Calculated properties

compound & symmetry & functional & formation energy per atom [eV atom⁻¹] \\
\hline
triclinic C6H10NNaO9S & P-1, triclinic & r²SCAN+rVV10 & -0.75 \\